Computed values

Crystal & System & Theory & Remark & Stable charge state at the VBM of GaN [e] & q (EF at GaN CBM) [e] \\
\hline
Ga dangling bond with N_3 back-bonding and an added Br, near the SiO2/GaN interface on the polar faces & 0.7 Å from the SiO2/Ga-face GaN(0001) interface (interface 1), on the GaN side & DFT-r2SCAN & one site in one model; shallow levels aren't counted; a lower structure may be missing; the passivant also bonds to other atoms; the passivant doesn't stay bonded at the defect; the defect moves or rebonds away from this site & 2 & 0.00 \\
interstitial O near the Al2O3/GaN(0001) interface & 0.1 Å into the amorphous Al2O3 from interface 2, the N face, (000-1), of GaN against Al2O3, bonded to 3 Al at charge 0, bonded to 3 Al at charge -2 & DFT-HSE06 & one site in one model; shallow levels aren't counted; includes a wider rearrangement of the stack; the defect moves or rebonds away from this site; its depth differs with its charge & 0.00 & -2 \\
Ga dangling bond with N_3 back-bonding and an added Br, near the Si3N4/GaN interface on the polar faces & 0.6 Å from the Si3N4/Ga-face GaN(0001) interface (interface 1), on the GaN side & DFT-r2SCAN & one site in one model; shallow levels aren't counted; a lower structure may be missing; the passivant also bonds to other atoms; the carrier is trapped on other atoms nearby & 1 & 0.00 \\